Lu2ZnO4 (Fd-3m, No. 227) was studied in DFT-r2SCAN, where its magnetic moment per atom equals 0.00 Bohr magnetons per atom.
Within DFT-r2SCAN, NaCaPbInSe4 (Imma, No. 74) is found to have a magnetic moment per atom of 0.00 Bohr magnetons per atom.
Within rev-vdW-DF2, Ca4BiO3 (P63/mmc) is found to have a magnetic moment per atom of 0.00 Bohr magnetons per atom.
Within DFT-r2SCAN, ScS (P63/mmc) is found to have a magnetic moment per atom of 0.00 Bohr magnetons per atom.
Within r2SCANh, LiNb(BO3)2 (R-3, No. 148) is found to have a magnetic moment per atom of 0.00 Bohr magnetons per atom.
Within DFT-r2SCAN, RbNbO3 (R3m, No. 160) is found to have a magnetic moment per atom of 0.00 Bohr magnetons per atom.
MnCoNi2 (P4/mmm, No. 123) was studied in DFT-r2SCAN, where its magnetic moment per atom equals 1.72 Bohr magnetons per atom.
Within DFT-r2SCAN, NaAg5Si3O9 (P212121) is found to have a magnetic moment per atom of 0.00 Bohr magnetons per atom.